First-principles data

Q: What does PBEsol give for Zn2STe (space group P3m1)?
A: The bulk modulus is 60 GPa.